Computed values

We ran transition-state theory on rev-vdW-DF2//r²SCAN+rVV10 (no better than guessing on published processes) on the initial uptake of bis(ethylcyclopentadienyl)ruthenium after the inhibitor (dimethylamino)dimethyl(3,3,3-trifluoropropyl)silane (100 Pa; a full layer wherever it stays) on uncovered Cu(111) compared with a SiOCH surrogate, methylated amorphous SiO2 carrying 2.8 Si-bound CH3 and 1.4 OH per nm² (at 10 Pa precursor) (remark: this method missed its lab check on sticking probabilities; first steps on ideal surfaces, not a film's selectivity; one patch of a glass that a learned potential made; the limits are for a further step that takes 1 s or no time; the slab may have a lower form; this approach missed its lab check on selectivity; uptake on Cu(111) may be too high; uptake on SiOCH may be too high) and found that its lower limit of log_10[R_uptake(Cu(111))/R_uptake(SiOCH)] at 150 °C is 22.0, its lower limit of log_10[R_uptake(Cu(111))/R_uptake(SiOCH)] at 250 °C is 17.1, its lower limit of log_10[R_uptake(Cu(111))/R_uptake(SiOCH)] at 350 °C is 14.2, its upper bound on log10 of the uptake-rate ratio, Cu(111) to SiOCH, at 150 °C is 24.2, its upper bound on log10 of the uptake-rate ratio, Cu(111) to SiOCH, at 250 °C is 18.8 and its upper bound on log10 of the uptake-rate ratio, Cu(111) to SiOCH, at 350 °C is 15.7.